Formula  Space group  System  Theory  Remark  ΔE_sub [eV]
rhombohedral ScZnAlO4  R3m, #160  point defect In_Zn, biaxially strained by -3% in the ordered crystal's own (0001) plane, 1 out of 4  AM05  doubtful: it includes the strain energy of another functional's geometry  2.19
trigonal ordered In0.25Ga0.75N  P3m1, #156  point defect Pb_Ga (site 1 of 3), 1 out of 12  PBEsol+D3  doubtful: it includes the strain energy of another functional's geometry  3.32
cubic Nb6AlAs  Pm-3, #200  point defect Ge_As, 1 out of 4  SevenNet-0 (machine-learned potential)  -  0.31
rhombohedral lithium chloride  R-3m, #166  point defect Zn_Li, biaxial ε_∥ = +1% on (111), doping level 1/16  GGA-PBEsol  -  3.91
Cd3SSe2  Cm  Cl substituting for S (site 1 of 2), 1 in 6  PET-OMat-S (machine-learned potential)  -  -0.29
Ge3Si3N8  P-6  Sb substituting for Si, 1 in 6  revPBE+D3(BJ)  doubtful: it includes the strain energy of another functional's geometry  6.83
tetragonal BaPt2S3  P4_12_12, #92  point defect Y_Ba, 1 out of 4  PET-OMat-S (machine-learned potential)  -  1.06
rocksalt aluminum arsenide  -  point defect Cd_Al, 1 out of 16  LDA  doubtful: it includes the strain energy of another functional's geometry  0.79
Nb2W2S5Se3  P3m1  Bi substituting for S (site 1 of 5), 1 in 15  vdW-DF  doubtful: it includes the strain energy of another functional's geometry  2.55
rhombohedral MgAl2S2Se2  R-3m, #166  point defect Cu_Mg, biaxially strained by -2.4% in the ordered crystal's own (0001) plane, 1 out of 4  SevenNet-0 (machine-learned potential)  doubtful: it includes the strain energy of another functional's geometry  3.22
diamond-cubic Ge  Fd-3m  Sn substituting for Ge, 1 in 32  LDA  -  0.25
3R-copper aluminum oxide  -  point defect Li_Cu, 1 out of 7  GGA-PBEsol  -  -1.94